Q: What does DFT (PBEsol) give for Ni3Au2Ag3Sn4 (space group P2/m)?
A: The near-Fermi-level density of states (DOS, window half-width ≈ 0.4 eV) is 0.409 states/eV per atom.

Q: What does DFT (PBEsol) give for tetragonal O4 Ru1 Ti1 (space group P$\bar{4}$2$_{1}$m) (-0.5% (100) biaxial strain)?
A: The near-Fermi-level density of states (DOS, window half-width ≈ 0.4 eV) is 0.486 states/eV per atom, the strain-induced change in total energy is 0.388 meV per atom and the half-trace of the in-plane stress tensor (compression negative) is -1.077 GPa.